Calculated properties

1. NaAuF4 in I4/mcm: r²SCAN isochoric specific heat at 298 K 0.431 J/(g K)
2. Cs2PdI2Br4 in I4/mmm: r2SCAN+rVV10 isochoric specific heat at 298 K 0.232 J/(g K)
3. Mg4NiO5 in C2/m: r2SCAN+U isochoric specific heat at 298 K 0.789 J/(g K)
4. InSbS3 in Pnma: r2SCAN+rVV10 isochoric specific heat at 298 K 0.346 J/(g K)